Calculated properties

According to HSE12s, the (100) tetragonal Ni6 Sn1 Te2 surface (I4mm) (slab thickness = 3.7 Å) has a calculated band gap of 0.0 eV. At the r2SCAN meta-GGA level, the (100) orthorhombic Al1 P3 Si1 surface (Pnma) (slab thickness = 11.7 Å) (remark: doubtful: the cells may differ in a second way, such as a distortion that only some of them made, so their differences needn't come from the stated change) shows a surface energy of 0.9 J/m2. At the DFT-LDA level, tetragonal Cu1 Rh5 (P4/mmm) shows a density of states within about 0.2 eV of the Fermi level of 1.339 states/eV per atom. At the r2SCAN+rVV10 level, orthorhombic Au5 Cr3 (Cmmm) (remark: not the ground state) shows a formation energy of 0.0 eV/atom. At the DFT (PBEsol) level, the (100) tetragonal Ba1 P1 Pd1 surface (I4_1md) (slab thickness = 6.6 Å) shows a work function of 3.2 eV. At the HSE06 hybrid DFT level, YCu3P2 (C2/m) shows a calculated band gap of 0.0 eV. At the MS-PBEl level, Zr(Nb) in orthorhombic B4 Nb1 Ti2 (Immm) (on 1 of 5 sublattice sites) (remark: doubtful: it includes the strain energy of another functional's geometry) shows a substitution energy of -0.1 eV. According to HSE06 hybrid DFT, Ti(Si) in linzhiite (iron disilicide) (on 1 of 16 sublattice sites) has a substitution energy of 0.3 eV. According to WC, NbGa11Se18 (P1) has a largest spin moment on one atom of 1.139 μB. According to DFT (PBEsol), the (100) tetragonal Ag1 Cd1 Cs1 Te2 surface (I-4m2) (slab thickness = 6.8 Å) has an electron affinity of 3.5 eV. At the MS-PBEl level, V(P) (q = 0) (site 4 of 4) in monoclinic As1 Ga1 In2 P2 (Pm) (24-atom supercell, referenced to the pure elements) (remark: doubtful: it includes the strain energy of another functional's geometry) shows a formation energy of 2.5 eV. According to HSE06 hybrid DFT, V(Cu) (q = 0) (site 1 of 2) in triclinic Cu4 Pt7 (P-1) (33-site supercell) has a density of states within about 0.4 eV of the Fermi level of 0.602 states/eV per atom.